First-principles data

Compound  Symmetry  System  Method  Remark  Result
InBiTe2  R-3m  (11-20) surface, 9.0 Å film  hybrid DFT (HSE06)  -  electron affinity 3.76 eV
orthorhombic CaO3Si  Cmcm, no. 63  -  hybrid DFT (HSE06)  -  calculated E_gap 5.47 eV
trigonal As2BGa(11-20) slab  P3m1, no. 156  film thickness 14.6 Å  mTASK  -  electron affinity 3.69 eV
monoclinic BiFO2Pb(001) slab  P21/m, no. 11  film thickness 14.4 Å  hybrid DFT (HSE06)  -  E_surf 0.39 J/m²
rhombohedral Pt-Cu compound PtCu6  R-3, no. 148  -  DFT (r2SCAN)  -  a-axis lattice constant 6.808 angstrom; lattice parameter c 6.324 angstrom
tetragonal Ge2Ni2PdSi  P4mm, no. 99  -  DFT (r2SCAN)  -  bulk modulus 145 GPa
tetragonal Ta-V-Fe compound Ta2VFe  P4/mmm, no. 123  -  DFT (PBEsol)  without LO-TO splitting  highest-frequency Γ mode without LO–TO splitting 291 1/cm
monoclinic CoC4N2H8O4  C2/m, no. 12  2D form, 2L  r2SCAN+D3(BJ)  doubtful: two programs disagree under rVV10  cleaving energy 0.45 J/m²